DFT results

According to DFT (PBEsol), the 8-formula-unit anatase TiO2 cell containing 2 Al_Ti and 1 oxygen vacancy (V_O) (lowest arrangement found, (101) film at +2% biaxial strain, space group P-1, the ideal anatase cell's axes, single domain at 0 K and fixed strain) (remark: the same calculation in r2SCAN+rVV10 missed its lab check; for one orientation of the dopants) has a large-signal out-of-plane permittivity over ±1 MV/cm of 15.3, an out-of-plane induced polarization at 1 MV/cm of 1.27 μC/cm2 and a stored energy density at an out-of-plane field of 1 MV/cm of 0.64 J/cm³.
At the DFT (PBEsol) level, a perovskite cell of 8 SrZrO3 units with 6 of its strontium atoms replaced by barium (single SQS realization, relaxed to zero stress then held at constant strain, P21/m symmetry, a ≤ b ≤ c in the pseudocubic frame, monodomain state at 0 K) (remark: not checked against measurements) shows a relative permittivity ε_r in the b direction from the D–E chord between ±1 MV/cm of 55.8, an induced polarisation along the b axis at 1 MV/cm of 4.86 μC/cm2 and a W_st (1 MV/cm, E ∥ b) of 2.44 J/cm³.
At the DFT (PBEsol) level, the 16-formula-unit anatase TiO2 cell containing 2 In_Ti and 1 oxygen vacancy (V_O) (lowest arrangement found, stress-free, space group Pm, the ideal anatase cell's axes a ≤ b, single domain at 0 K and fixed strain) (remark: the same calculation in r2SCAN+rVV10 missed its lab check) shows a large-signal ε_r (E ∥ a, ±1 MV/cm) of 67.3, a ΔP_a at E = 1 MV/cm of 5.87 μC/cm2 and an energy stored per unit volume at 1 MV/cm in the a direction of 2.76 J/cm³.
According to DFT-LDA, Bi/Ta co-substituted rutile TiO2 (1 Bi and 1 Ta per 8 f.u., each replacing one Ti) (clamped single-domain crystal at 0 K, lowest-energy atomic arrangement found, optimized at zero stress, space group Cm, referred to ideal rutile axes a ≤ b) (remark: the same calculation in r2SCAN+rVV10 missed its lab check; the cell is polar, so this may be a frozen ferroelectric's response; undoped rutile TiO2 comes out much too soft) has a dielectric constant along c between fields of ±1 MV/cm of 70.5, a polarization change ΔP from 0 to 1 MV/cm along the stiffer of the ±c directions of 5.80 μC/cm2, an energy storage density at 1 MV/cm in the stiffer direction along the c axis of 2.84 J/cm³, a ΔP_c at 1 MV/cm (E ∥ c, softer sense) of 6.51 μC/cm2 and an energy storage density at 1 MV/cm in the softer direction along the c axis of 3.32 J/cm³.
According to DFT-LDA, Sc-substituted rutile TiO2 (8-f.u. supercell, 2 Sc_Ti, 1 oxygen vacancy) (lowest-energy configuration found, (001) film under -2% biaxial strain, space group Imm2, ideal rutile axes with a ≤ b, single domain, 0 K, constant strain) (remark: the same calculation in r2SCAN+rVV10 missed its lab check; undoped rutile TiO2 comes out much too soft) has a large-signal out-of-plane permittivity over ±1 MV/cm of 41.0, an out-of-plane induced polarization at 1 MV/cm of 3.54 μC/cm2 and a stored energy density at an out-of-plane field of 1 MV/cm of 1.76 J/cm³.
According to r²SCAN+rVV10 with PBEsol's Born charges and ε∞, Ca/Ta co-substituted rutile TiO2 (1 Ca and 2 Ta per 16 f.u., each replacing one Ti) (lowest-energy ordering found, stress-free lattice, symmetry P1, ideal rutile axes chosen so that a ≤ b, single domain, mechanically clamped response at 0 K) (remark: this method missed its lab check; the rutile cell can't hold a distortion that may lower it; functionals disagree on how polar it is; the cell is polar, so this may be a frozen ferroelectric's response; undoped rutile TiO2 comes out much too soft) has a dielectric constant along c between fields of ±1 MV/cm of 284, a polarization change ΔP from 0 to 1 MV/cm along the stiffer of the ±c directions of 18.67 μC/cm2, an energy storage density at 1 MV/cm in the stiffer direction along the c axis of 8.82 J/cm³, a ΔP_c at 1 MV/cm (E ∥ c, softer sense) of 31.41 μC/cm2 and an energy storage density at 1 MV/cm in the softer direction along the c axis of 16.95 J/cm³.
According to DFT-LDA, Al-substituted rutile TiO2 (16-f.u. supercell, 2 Al_Ti, 1 oxygen vacancy) (fully strained single-domain (110) epilayer on MoO2, lowest-energy configuration sampled, SG P1, axes as in ideal rutile, a ≤ b, at 0 K and constant strain) (remark: the same calculation in r2SCAN+rVV10 missed its lab check; the rutile cell can't hold a distortion that may lower it; functionals disagree on whether it's polar; for one orientation of the dopants; the cell is polar, so this may be a frozen ferroelectric's response; undoped rutile TiO2 comes out much too soft) has a large-signal out-of-plane permittivity over ±1 MV/cm of 44.4, an out-of-plane induced polarization at 1 MV/cm (stiffer sense) of 3.83 μC/cm2 and an ESD (1 MV/cm, field normal to film, stiffer sense) of 1.90 J/cm³.
According to DFT (PBEsol), a (001)-oriented SrTiO3/SrSnO3 perovskite superlattice (1 and 1 cation planes in turn, stress-free, space group P1, pseudocubic axes a ≤ b, single domain at 0 K and fixed strain) (remark: the same calculation in r2SCAN+rVV10 missed its lab check; functionals disagree on how polar it is; the cell is polar, so this may be a frozen ferroelectric's response; its symmetry isn't settled; omits the quantum motion that keeps real SrTiO3 non-polar) has an out-of-plane dielectric constant between fields of ±1 MV/cm of 31.4, a polarization induced by 1 MV/cm (normal to the layers, in the stiffer sense) of 2.69 μC/cm², an energy density stored at 1 MV/cm (normal to the layers, in the stiffer sense) of 1.35 J/cm³, a polarization induced by 1 MV/cm (normal to the layers, in the softer sense) of 2.70 μC/cm² and an energy density stored at 1 MV/cm (normal to the layers, in the softer sense) of 1.35 J/cm³.
According to DFT (PBEsol), perovskite SrHfO3 with 1 Al and 1 Ta both substituting for Hf per 8 formula units (lowest arrangement found, stress-free, space group P-1, pseudocubic axes a ≤ b ≤ c, single domain at 0 K and fixed strain) (remark: not checked against measurements) has a dielectric constant along c between fields of ±1 MV/cm of 40.7, a c-axis induced polarization at E = 1 MV/cm of 3.52 μC/cm2 and an ESD at 1 MV/cm along c of 1.76 J/cm³.
According to DFT (PBEsol), rutile TiO2 with 1 Pb for Ti and 1 O vacancy in 16 formula units (lowest arrangement found, stress-free, space group Cm, the ideal rutile cell's axes a ≤ b, single domain at 0 K and fixed strain) (remark: the same calculation in r2SCAN+rVV10 missed its lab check; the rutile cell is partly reconstructed; the rutile cell can't hold a distortion that may lower it; the cell is polar, so this may be a frozen ferroelectric's response; undoped rutile TiO2 comes out much too soft) has a dielectric constant along c between fields of ±1 MV/cm of 239, a polarization change ΔP from 0 to 1 MV/cm along the stiffer of the ±c directions of 15.30 μC/cm2, an energy storage density at 1 MV/cm in the stiffer direction along the c axis of 7.10 J/cm³, a ΔP_c at 1 MV/cm (E ∥ c, softer sense) of 26.88 μC/cm2 and an energy storage density at 1 MV/cm in the softer direction along the c axis of 12.76 J/cm³.
At the DFT-LDA level, anatase-type TiO2 containing 2 oxygen vacancies and 4 Ti-site In for every 8 formula units (minimum-energy configuration among those examined, no residual stress, sp. gr. C2/m, anatase parent-cell axes (a ≤ b), monodomain at constant strain and 0 K) (remark: the same calculation in r2SCAN+rVV10 missed its lab check; the anatase cell is partly reconstructed) shows a dielectric constant along c between fields of ±1 MV/cm of 15.3, a c-axis induced polarization at E = 1 MV/cm of 1.27 μC/cm2 and an ESD at 1 MV/cm along c of 0.63 J/cm³.
At the DFT (PBEsol) level, the anatase polymorph of TiO2 with 1 Pb and 2 Ta incorporated substitutionally at Ti sites for every 8 formula units (space group P2, lowest-energy configuration sampled, fully relaxed at zero pressure, a ≤ b in the parent anatase frame, single domain, strain held fixed, 0 K) (remark: the same calculation in r2SCAN+rVV10 missed its lab check; functionals disagree on how polar it is) shows a relative permittivity ε_r in the b direction from the D–E chord between ±1 MV/cm of 43.0, a change in b-axis polarization from 0 to 1 MV/cm, for the stiffer sign of the field of 3.47 μC/cm2, a charged energy density for a b-axis field of 1 MV/cm with the dielectrically stiffer polarity of 1.70 J/cm³, a ΔP_b from 0 to 1 MV/cm (E ∥ b, softer sense) of 3.96 μC/cm2 and an energy stored per unit volume in a 1 MV/cm field along the softer of the ±b directions of 2.01 J/cm³.
According to r²SCAN+rVV10 with PBEsol's Born charges and ε∞, a perovskite cell of 8 SrZrO3 units with 2 of its strontium atoms replaced by barium (single SQS realization, relaxed to zero stress then held at constant strain, P21/m symmetry, a ≤ b ≤ c in the pseudocubic frame, monodomain state at 0 K) (remark: not checked against measurements) has a relative permittivity ε_r in the b direction from the D–E chord between ±1 MV/cm of 40.5, an induced polarisation along the b axis at 1 MV/cm of 3.50 μC/cm2 and a W_st (1 MV/cm, E ∥ b) of 1.73 J/cm³.
At the DFT (PBEsol) level, La/Sc co-doped SrTiO3 perovskite (4 La replacing Sr and 4 Sc replacing Ti per 8 f.u.) (constant-strain, single-domain values at 0 K for one stress-free quasirandom P1 structure, pseudocubic axes ordered a ≤ b ≤ c) (remark: the same calculation in r2SCAN+rVV10 missed its lab check; seems to include a switch that may be irreversible; the cell is polar, so this may be a frozen ferroelectric's response; omits the quantum motion that keeps real SrTiO3 non-polar) shows a relative permittivity ε_r in the b direction from the D–E chord between ±1 MV/cm of 99.8, a change in b-axis polarization from 0 to 1 MV/cm, for the stiffer sign of the field of 4.12 μC/cm2, a charged energy density for a b-axis field of 1 MV/cm with the dielectrically stiffer polarity of 1.99 J/cm³, a ΔP_b from 0 to 1 MV/cm (E ∥ b, softer sense) of 13.38 μC/cm2 and an energy stored per unit volume in a 1 MV/cm field along the softer of the ±b directions of 5.53 J/cm³.
According to DFT (PBEsol), perovskite CaTiO3 with 1 Al substituting for Ti and 1 H interstitial per 8 formula units (lowest-energy configuration found, zero stress, space group P1, pseudocubic axes a ≤ b ≤ c, single-domain response at 0 K and constant strain) (remark: the same calculation in r2SCAN+rVV10 missed its lab check; the cell is polar, so this may be a frozen ferroelectric's response; r2SCAN+rVV10 overestimates undoped CaTiO3's permittivity) has a relative permittivity ε_r in the b direction from the D–E chord between ±1 MV/cm of 122, a change in b-axis polarization from 0 to 1 MV/cm, for the stiffer sign of the field of 9.47 μC/cm2, a charged energy density for a b-axis field of 1 MV/cm with the dielectrically stiffer polarity of 3.86 J/cm³, a ΔP_b from 0 to 1 MV/cm (E ∥ b, softer sense) of 11.98 μC/cm2 and an energy stored per unit volume in a 1 MV/cm field along the softer of the ±b directions of 5.43 J/cm³.
At the r²SCAN+rVV10 with PBEsol's Born charges and ε∞ level, perovskite SrTiO3 with 1 Ga for Ti and 1 Nb for Ti in 4 formula units (lowest arrangement found, stress-free, space group P4, pseudocubic axes a ≤ b ≤ c, single domain at 0 K and fixed strain) (remark: this method missed its lab check; functionals disagree on whether it's polar; the cell is polar, so this may be a frozen ferroelectric's response; omits the quantum motion that keeps real SrTiO3 non-polar) shows a relative permittivity ε_r in the b direction from the D–E chord between ±1 MV/cm of 117, an induced polarisation along the b axis at 1 MV/cm of 10.25 μC/cm2 and a W_st (1 MV/cm, E ∥ b) of 3.89 J/cm³.